Calculations on the loss of one H atom from adsorbed CH3CHCCHCCHCH to the Co/Si-terminated CoSi2(110) surface, leaving CH3CCCHCCHCH* and H* with optB88-vdW//rev-vdW-DF2 (remark: the same calculation in rev-vdW-DF2 missed its lab check) yield an activation barrier from the adsorbed reactant of 1.25 eV.